Calculated properties

hollow-site C adatom dangling bond backed by three Si near the SiO2/4H-SiC interface on the polar faces (model 3), 0.5 Å into the amorphous SiO2 from interface 1, the Si face, (0001), of 4H-SiC against SiO2, total charge 0, reaction: C• + H2 → C-H + H / LC-ωPBE (remark: one path at one site in one model; the reactants have a lower arrangement; the same calculation in HSE06 missed its lab check) / IS energy referenced to the separated reactants, neutral dangling bond and gas-phase H2: 0.42 eV
N dangling bond (backed by two Si) near the interface of Si3N4 on GaN(1-100), 3.1 Å into the amorphous Si3N4 from interface 1, total charge 0, reaction: N• + H2 → N-H + H / r²SCAN (remark: one path at one site in one model; not checked against measurements) / IS energy referenced to the separated reactants, neutral dangling bond and gas-phase H2: 0.84 eV / ETS − E(DB⁰) − E(H2, gas): 1.13 eV / energy of the final state with respect to the neutral dangling bond plus free H2: 0.29 eV / reaction energy from isolated reactants to isolated products: 0.35 eV